Calculated properties

* Co₂PtTi (P4/mmm, tetragonal): DFT-HSE06 incompressibility 252 GPa